Relaxed structures from a DFT study of Na on Zn's site at the Se core of the 30° Shockley partial in ZnSe (F-43m)

They can include metastable forms and reference structures, such as a clean host or a free molecule. Learned potentials proposed many of the starting structures, and made any amorphous part.

The defect in the dipole's cell (NaSe288Zn287, charge +1), relaxed in r2SCAN:
576
Lattice="21.4935 -19.6491 0.9503 20.2659 19.6491 -1.1305 0 0 16.0278" pbc="T T T"
Zn 27.237 10.239 -0.516
Se 27.236 12.671 -0.474
Se 15.697 6.124 -0.38
Zn 24.952 6.963 -0.409
Se 17.996 9.39 -0.378
Se 24.937 9.403 -0.425
Zn 13.335 10.198 -0.44
Zn 20.305 10.206 -0.374
Se 13.363 12.677 -0.439
Zn 15.693 13.467 -0.361
Zn 22.632 13.492 -0.377
Zn 22.719 3.679 -0.267
Se 22.662 6.125 -0.349
Zn 18 6.928 -0.347
Se 20.321 12.663 -0.348
Se 22.677 15.945 -0.3
Zn 18.084 16.759 -0.26
Se 25.238 -0.427 -0.074
Zn 20.574 0.404 -0.101
Zn 27.483 0.461 -0.096
Se 11.429 -0.431 0.018
Se 16.146 -3.697 0.127
Zn 25.423 -2.884 0.115
Se 30.205 -3.616 0.227
Se 13.914 -6.97 0.331
Zn 30.188 -6.12 0.317
Zn 11.534 -2.847 0.285
Zn 9.29 -6.187 0.533
Se 9.277 -3.763 0.596
Zn 32.56 -2.913 0.574
Se 37.242 -3.715 0.665
Zn 4.728 -2.863 0.774
Se 39.708 -0.428 0.818
Se 4.873 -0.411 0.944
Se 32.776 -0.417 0.861
Zn 9.23 0.33 0.906
Zn 37.426 0.413 0.862
Zn 2.58 0.427 0.995
Se 37.586 2.861 1.061
Zn 5.101 3.681 1.197
Zn 33.085 3.786 1.205
Se 9.485 2.702 1.267
Se 33.07 6.201 1.272
Zn 30.743 0.664 1.404
Zn 7.529 6.906 1.382
Se 30.757 3.029 1.455
Se 12.168 6.212 1.497
Zn 28.41 7.017 1.462
Se 28.408 9.441 1.474
Zn 26.081 13.478 1.545
Se 26.13 6.152 1.59
Zn 14.467 6.931 1.596
Se 14.517 9.41 1.568
Se 21.467 9.39 1.628
Zn 16.83 10.203 1.623
Zn 23.77 10.214 1.585
Se 16.853 12.667 1.643
Se 23.772 12.66 1.617
Se 16.953 2.857 1.722
Se 23.896 2.851 1.743
Zn 19.245 3.665 1.744
Zn 26.157 3.717 1.663
Se 19.186 6.119 1.662
Zn 21.485 6.939 1.653
Zn 19.172 13.48 1.661
Se 19.223 15.938 1.736
Zn 21.544 16.774 1.717
Na 12.03 3.47 1.751
Se 14.835 -0.434 1.917
Se 21.762 -0.423 1.918
Se 28.704 -0.408 1.931
Zn 17.113 0.416 1.898
Zn 24.046 0.408 1.908
Se 24.242 -16.771 2.11
Zn 19.642 -15.947 2.135
Se 19.617 -3.685 2.079
Se 26.637 -3.674 2.139
Zn 14.969 -2.869 2.123
Zn 21.919 -2.872 2.072
Se 19.706 -13.498 2.207
Se 26.667 -13.506 2.221
Zn 22.03 -12.674 2.186
Se 22.045 -10.218 2.205
Zn 17.418 -9.397 2.244
Zn 24.368 -9.41 2.219
Se 17.382 -6.954 2.218
Se 24.355 -6.946 2.183
Zn 19.689 -6.134 2.169
Zn 26.676 -6.149 2.228
Zn 28.959 -2.894 2.187
Zn 15.126 -12.649 2.293
Se 29.024 -10.252 2.307
Se 15.105 -10.216 2.327
Se 31.354 -6.931 2.342
Zn 12.745 -6.145 2.335
Se 12.688 -3.716 2.282
Zn 31.343 -9.423 2.392
Zn 10.46 -9.41 2.481
Se 10.445 -6.984 2.526
Zn 33.694 -6.173 2.512
Se 33.742 -3.691 2.581
Zn 8.144 -2.951 2.629
Zn 36.097 -2.902 2.673
Se 5.826 -3.733 2.76
Zn 40.871 0.418 2.832
Se 8.282 -0.568 2.892
Se 36.249 -0.434 2.854
Zn 34.001 0.458 2.886
Se 1.399 -0.417 2.973
Zn 6.047 0.401 2.993
Zn 36.481 3.713 3.078
Se 6.2 2.843 3.234
Se 34.156 2.885 3.187
Zn 8.59 3.525 3.341
Zn 31.912 7.01 3.292
Se 8.685 6.041 3.387
Zn 29.554 3.817 3.474
Se 29.591 6.225 3.452
Zn 11.012 6.936 3.47
Se 10.997 9.423 3.473
Zn 27.235 10.233 3.492
Se 27.23 12.663 3.535
Se 15.69 6.103 3.61
Zn 24.953 6.963 3.598
Se 17.993 9.384 3.628
Se 24.935 9.402 3.583
Zn 13.332 10.192 3.558
Zn 20.303 10.202 3.635
Se 13.361 12.672 3.571
Zn 15.691 13.466 3.646
Zn 22.631 13.486 3.632
Se 27.333 2.885 3.671
Zn 22.724 3.68 3.739
Se 22.663 6.126 3.659
Zn 17.992 6.921 3.656
Se 20.319 12.659 3.66
Se 22.672 15.939 3.708
Zn 18.084 16.76 3.748
Se 13.592 2.731 3.834
Se 20.441 2.851 3.762
Zn 15.808 3.636 3.759
Se 11.383 -0.537 3.946
Se 18.301 -0.422 3.912
Se 25.234 -0.427 3.929
Zn 13.687 0.344 3.946
Zn 20.588 0.406 3.91
Zn 27.48 0.46 3.908
Se 20.769 -16.779 4.132
Zn 23.098 -15.946 4.116
Se 16.147 -3.698 4.131
Se 23.111 -3.685 4.089
Zn 18.439 -2.867 4.074
Zn 25.421 -2.885 4.12
Se 23.175 -13.491 4.187
Zn 18.569 -12.67 4.219
Zn 25.509 -12.681 4.214
Se 18.569 -10.222 4.242
Se 25.532 -10.216 4.228
Zn 20.886 -9.403 4.208
Se 20.859 -6.95 4.176
Se 27.865 -6.936 4.246
Zn 16.214 -6.138 4.221
Zn 23.173 -6.143 4.177
Se 30.205 -3.616 4.235
Se 16.25 -13.495 4.285
Zn 13.943 -9.402 4.338
Zn 27.864 -9.417 4.29
Se 13.912 -6.968 4.329
Zn 30.187 -6.119 4.326
Zn 11.538 -2.909 4.326
Se 11.629 -10.215 4.466
Zn 9.281 -6.197 4.555
Se 9.264 -3.778 4.63
Zn 32.559 -2.913 4.581
Se 37.242 -3.716 4.674
Zn 4.721 -2.876 4.789
Se 39.713 -0.427 4.83
Se 4.824 -0.423 4.945
Se 32.774 -0.417 4.867
Zn 37.429 0.412 4.873
Zn 2.548 0.431 4.987
Se 37.587 2.861 5.069
Zn 5.067 3.696 5.219
Zn 33.084 3.787 5.211
Se 33.068 6.202 5.279
Zn 7.519 6.922 5.347
Zn 30.74 0.664 5.409
Se 9.917 2.806 5.408
Se 30.755 3.029 5.461
Se 12.185 6.098 5.517
Zn 28.411 7.013 5.47
Se 28.407 9.437 5.483
Zn 12.267 3.619 5.627
Se 26.13 6.151 5.598
Zn 14.504 6.901 5.596
Se 14.501 9.378 5.571
Se 21.47 9.394 5.637
Zn 16.819 10.187 5.625
Zn 23.774 10.221 5.594
Se 16.846 12.654 5.649
Se 23.781 12.668 5.625
Zn 26.09 13.494 5.553
Zn 26.159 3.717 5.67
Se 19.189 6.121 5.669
Zn 21.488 6.943 5.66
Zn 19.166 13.474 5.667
Se 19.223 15.934 5.743
Zn 21.544 16.774 5.726
Zn 10.28 0.378 5.84
Se 17.012 2.841 5.776
Se 23.898 2.852 5.752
Zn 19.292 3.669 5.773
Se 21.769 -0.424 5.928
Se 28.701 -0.408 5.936
Zn 17.134 0.398 5.905
Zn 24.051 0.409 5.916
Se 14.86 -0.481 5.965
Se 24.223 -16.769 6.126
Zn 19.644 -15.948 6.145
Se 19.618 -3.686 6.087
Se 26.635 -3.675 6.146
Zn 21.92 -2.874 6.078
Se 19.706 -13.498 6.215
Se 26.657 -13.494 6.222
Zn 22.03 -12.675 6.195
Se 22.044 -10.218 6.212
Zn 17.416 -9.397 6.249
Zn 24.367 -9.41 6.226
Se 17.381 -6.954 6.224
Se 24.354 -6.946 6.189
Zn 26.675 -6.151 6.237
Zn 19.688 -6.136 6.175
Zn 14.997 -2.908 6.153
Zn 28.958 -2.894 6.194
Zn 15.124 -12.646 6.299
Se 15.102 -10.213 6.333
Se 29.017 -10.245 6.304
Zn 12.752 -6.176 6.348
Se 12.712 -3.748 6.3
Zn 31.335 -9.417 6.406
Se 31.352 -6.931 6.354
Zn 10.462 -9.426 6.488
Se 10.451 -7.001 6.532
Zn 33.693 -6.176 6.519
Se 33.74 -3.694 6.588
Zn 8.156 -2.878 6.653
Zn 36.094 -2.904 6.68
Se 5.848 -3.713 6.768
Zn 40.88 0.415 6.847
Se 8.209 -0.445 6.86
Se 36.244 -0.436 6.86
Zn 5.977 0.468 6.937
Zn 33.997 0.458 6.892
Se 1.413 -0.417 6.992
Zn 36.477 3.714 7.082
Se 6.281 2.895 7.198
Se 34.153 2.884 7.193
Zn 8.678 3.667 7.33
Zn 31.913 7.009 7.302
Se 8.668 6.129 7.381
Zn 29.557 3.817 7.481
Se 29.593 6.225 7.459
Zn 11.012 6.903 7.501
Se 11.008 9.391 7.467
Zn 27.238 10.24 7.498
Se 27.239 12.673 7.541
Se 15.691 6.116 7.627
Zn 24.955 6.966 7.606
Se 17.989 9.384 7.635
Se 24.938 9.406 7.59
Zn 13.335 10.182 7.567
Zn 20.301 10.204 7.641
Se 13.359 12.66 7.577
Zn 22.633 13.491 7.637
Se 13.462 2.838 7.686
Se 27.336 2.886 7.678
Zn 15.77 3.66 7.725
Se 22.665 6.127 7.666
Zn 18.004 6.924 7.664
Se 20.319 12.661 7.666
Zn 15.689 13.458 7.652
Se 22.682 15.945 7.714
Se 20.458 2.846 7.787
Zn 22.738 3.682 7.754
Zn 18.079 16.755 7.754
Se 18.306 -0.429 7.931
Se 25.238 -0.427 7.937
Zn 13.722 0.416 7.941
Zn 20.595 0.399 7.921
Zn 27.483 0.461 7.916
Se 11.475 -0.469 7.962
Se 20.769 -16.78 8.144
Zn 23.095 -15.945 8.137
Se 23.113 -3.684 8.095
Zn 18.449 -2.873 8.088
Zn 25.422 -2.884 8.126
Se 23.177 -13.49 8.197
Zn 18.566 -12.669 8.224
Zn 25.512 -12.682 8.227
Se 18.567 -10.222 8.247
Se 25.529 -10.217 8.237
Zn 20.883 -9.403 8.213
Se 20.859 -6.95 8.181
Zn 16.22 -6.152 8.237
Zn 23.172 -6.142 8.182
Se 16.159 -3.712 8.16
Se 30.203 -3.617 8.242
Se 16.247 -13.494 8.29
Zn 27.863 -9.429 8.301
Se 13.915 -6.972 8.348
Se 27.864 -6.944 8.254
Zn 30.183 -6.119 8.336
Zn 11.549 -2.885 8.295
Zn 13.944 -9.406 8.35
Se 11.63 -10.216 8.478
Zn 9.292 -6.189 8.548
Se 9.285 -3.763 8.61
Zn 32.558 -2.915 8.589
Se 37.238 -3.723 8.68
Zn 4.732 -2.86 8.786
Se 39.702 -0.432 8.831
Se 32.775 -0.419 8.876
Zn 37.421 0.412 8.877
Se 4.879 -0.406 8.957
Zn 2.584 0.429 9.008
Zn 9.417 0.371 8.96
Se 37.579 2.86 9.075
Zn 5.126 3.686 9.208
Zn 33.085 3.786 9.22
Se 33.07 6.2 9.287
Zn 30.743 0.664 9.419
Se 9.809 2.797 9.352
Zn 7.522 6.911 9.399
Se 30.757 3.028 9.469
Se 12.16 6.066 9.534
Zn 28.413 7.017 9.476
Se 28.41 9.442 9.488
Zn 12.179 3.575 9.607
Se 26.133 6.153 9.605
Zn 14.484 6.886 9.619
Se 14.493 9.363 9.582
Se 21.465 9.39 9.642
Zn 16.813 10.177 9.636
Zn 23.77 10.218 9.6
Se 23.776 12.664 9.631
Zn 26.086 13.489 9.558
Se 16.958 2.845 9.749
Zn 26.167 3.718 9.679
Se 19.184 6.117 9.677
Zn 21.486 6.939 9.667
Se 16.842 12.645 9.656
Zn 19.162 13.468 9.674
Se 19.217 15.929 9.748
Zn 21.539 16.769 9.727
Se 23.909 2.85 9.763
Zn 19.256 3.666 9.766
Se 21.774 -0.428 9.939
Se 28.702 -0.405 9.944
Zn 17.139 0.401 9.923
Zn 24.055 0.407 9.925
Se 14.855 -0.441 9.956
Se 24.264 -16.769 10.124
Zn 19.632 -15.945 10.149
Se 19.626 -3.692 10.099
Zn 14.977 -2.885 10.15
Zn 21.927 -2.877 10.089
Se 19.701 -13.496 10.22
Se 26.665 -13.502 10.235
Zn 22.023 -12.669 10.198
Se 22.04 -10.214 10.217
Zn 24.361 -9.403 10.23
Se 17.387 -6.961 10.237
Se 24.351 -6.941 10.195
Zn 19.693 -6.14 10.185
Zn 26.672 -6.146 10.239
Se 26.635 -3.672 10.151
Zn 28.956 -2.89 10.2
Zn 15.125 -12.649 10.308
Se 29.019 -10.252 10.319
Se 15.105 -10.216 10.343
Zn 17.419 -9.403 10.26
Se 12.692 -3.715 10.306
Zn 31.341 -9.436 10.405
Se 31.353 -6.945 10.354
Zn 12.748 -6.147 10.353
Zn 10.462 -9.411 10.495
Se 10.448 -6.984 10.54
Zn 33.692 -6.182 10.525
Se 33.74 -3.698 10.594
Zn 8.158 -2.919 10.63
Zn 36.094 -2.906 10.687
Se 5.841 -3.719 10.77
Zn 40.865 0.417 10.842
Se 8.314 -0.521 10.872
Se 36.247 -0.438 10.869
Zn 34.001 0.457 10.901
Se 1.393 -0.421 10.978
Zn 6.055 0.414 10.997
Zn 36.478 3.713 11.093
Se 6.281 2.853 11.217
Se 34.155 2.884 11.202
Zn 31.913 7.011 11.307
Zn 8.682 3.538 11.395
Se 8.676 6.049 11.405
Zn 29.558 3.818 11.489
Se 29.593 6.226 11.466
Zn 10.999 6.894 11.527
Se 11.003 9.383 11.47
Zn 27.234 10.234 11.504
Se 27.228 12.665 11.548
Se 13.409 2.819 11.631
Se 15.679 6.1 11.637
Zn 24.953 6.963 11.612
Se 17.985 9.376 11.643
Se 24.934 9.402 11.596
Zn 13.33 10.179 11.579
Zn 20.296 10.198 11.648
Se 13.358 12.659 11.583
Zn 22.627 13.484 11.644
Se 27.337 2.886 11.689
Zn 15.728 3.637 11.723
Se 22.663 6.125 11.672
Zn 17.993 6.914 11.674
Se 20.315 12.655 11.672
Zn 15.689 13.458 11.659
Se 22.67 15.937 11.718
Se 20.449 2.845 11.773
Zn 22.731 3.68 11.753
Zn 18.082 16.757 11.761
Se 18.308 -0.429 11.936
Se 25.239 -0.428 11.948
Zn 13.614 0.384 11.901
Zn 20.595 0.4 11.928
Zn 27.484 0.461 11.925
Se 11.346 -0.532 11.996
Se 20.764 -16.78 12.139
Zn 23.089 -15.942 12.114
Se 23.115 -3.686 12.107
Zn 18.447 -2.874 12.092
Zn 25.424 -2.885 12.137
Se 23.171 -13.487 12.196
Zn 18.568 -12.67 12.234
Zn 25.501 -12.67 12.223
Se 25.526 -10.207 12.238
Zn 20.885 -9.404 12.225
Se 20.862 -6.951 12.193
Zn 16.217 -6.145 12.239
Zn 23.175 -6.144 12.194
Se 16.155 -3.705 12.15
Se 30.203 -3.613 12.245
Se 16.249 -13.495 12.3
Se 18.57 -10.223 12.259
Zn 27.856 -9.409 12.3
Se 13.912 -6.965 12.349
Se 27.862 -6.931 12.256
Zn 30.185 -6.115 12.332
Zn 11.533 -2.91 12.348
Zn 13.943 -9.4 12.354
Se 11.63 -10.214 12.481
Zn 9.278 -6.192 12.562
Se 9.255 -3.772 12.632
Zn 32.559 -2.913 12.594
Se 37.241 -3.722 12.686
Zn 4.718 -2.875 12.794
Se 39.713 -0.43 12.843
Se 4.819 -0.42 12.936
Se 32.774 -0.418 12.882
Zn 37.429 0.411 12.886
Zn 2.542 0.432 12.987
Se 37.588 2.86 13.082
Zn 5.058 3.703 13.175
Zn 33.085 3.788 13.227
Se 33.069 6.203 13.294
Zn 30.742 0.665 13.426
Zn 7.51 6.939 13.371
Se 9.896 2.809 13.456
Se 30.757 3.029 13.477
Se 12.179 6.109 13.545
Zn 28.41 7.015 13.483
Se 28.407 9.439 13.495
Zn 12.242 3.628 13.636
Se 26.13 6.151 13.611
Zn 14.499 6.906 13.638
Se 14.501 9.382 13.591
Se 21.466 9.389 13.648
Zn 16.819 10.188 13.645
Zn 23.77 10.216 13.606
Se 23.774 12.663 13.638
Zn 26.082 13.486 13.566
Se 16.969 2.846 13.725
Zn 26.159 3.717 13.686
Se 19.184 6.117 13.683
Zn 21.484 6.938 13.673
Se 16.847 12.654 13.663
Zn 19.166 13.474 13.681
Zn 21.545 16.775 13.737
Se 23.898 2.851 13.767
Zn 19.259 3.664 13.757
Se 19.223 15.934 13.756
Se 14.813 -0.454 13.919
Se 21.77 -0.425 13.947
Zn 10.292 0.388 13.926
Zn 17.098 0.403 13.904
Zn 24.052 0.408 13.933
Se 28.704 -0.407 13.953
Se 24.219 -16.768 14.112
Se 19.621 -3.687 14.106
Zn 14.979 -2.882 14.143
Zn 21.923 -2.875 14.096
Zn 19.644 -15.948 14.157
Se 19.707 -13.499 14.229
Se 26.653 -13.488 14.222
Zn 22.03 -12.675 14.209
Se 22.046 -10.218 14.228
Zn 24.368 -9.41 14.244
Se 17.383 -6.955 14.242
Se 24.356 -6.946 14.206
Zn 19.69 -6.136 14.193
Se 26.637 -3.675 14.162
Zn 28.96 -2.894 14.208
Zn 15.124 -12.646 14.314
Se 15.103 -10.213 14.348
Se 29.014 -10.231 14.308
Zn 17.417 -9.398 14.266
Zn 26.677 -6.15 14.253
Se 12.702 -3.735 14.323
Zn 31.335 -9.41 14.397
Se 31.352 -6.925 14.353
Zn 12.748 -6.165 14.365
Zn 10.46 -9.42 14.501
Se 10.447 -6.995 14.542
Zn 33.694 -6.174 14.53
Se 33.741 -3.692 14.6
Zn 8.137 -2.902 14.664
Zn 36.096 -2.903 14.692
Se 5.83 -3.723 14.778
Se 8.166 -0.473 14.808
Se 36.246 -0.435 14.874
Zn 40.883 0.415 14.858
Zn 5.947 0.47 14.943
Zn 34 0.459 14.906
Se 1.417 -0.416 15
Zn 36.481 3.713 15.097
Se 6.188 2.898 15.171
Se 34.157 2.885 15.208
Zn 8.557 3.686 15.321
Zn 31.912 7.011 15.316
Se 8.665 6.148 15.383
Zn 29.555 3.818 15.496
Se 29.592 6.226 15.473
Zn 11.015 6.961 15.537
Se 10.999 9.443 15.461
Se 13.497 2.838 15.577
Se 27.334 2.885 15.694
Zn 15.746 3.656 15.701
Se 20.435 2.849 15.78
Se 18.282 -0.419 15.93
Zn 13.692 0.462 15.912
Zn 23.101 -15.947 16.138
Se 23.113 -3.685 16.113
Zn 18.437 -2.862 16.096
Se 20.772 -16.781 16.152
Se 23.18 -13.492 16.208
Zn 18.568 -12.67 16.24
Zn 25.517 -12.688 16.24
Zn 20.886 -9.404 16.23
Se 20.861 -6.95 16.198
Zn 16.214 -6.138 16.245
Zn 23.174 -6.143 16.2
Se 16.249 -13.494 16.305
Se 18.57 -10.222 16.264
Se 25.535 -10.22 16.251
Zn 27.868 -9.428 16.318
Se 27.867 -6.943 16.268
Zn 13.943 -9.403 16.363
Se 11.629 -10.213 16.491
